Calculated properties

At the LAK on r2SCAN geometries level, an O atom (bonded to 1 In, 1 Ga and 2 Zn; 3.70 Å from the defect) at interstitial H (charge +1; as a hydroxyl; nearest metals Zn at 2.5 Å, Ga at 2.5 Å, In at 2.6 Å, In at 3.4 Å and In at 3.4 Å) in amorphous-phase InGaZnO<sub>4</sub> (remark: such values missed their lab check; a learned potential made the glass) shows a ¹⁷O C_Q of -1.56 MHz.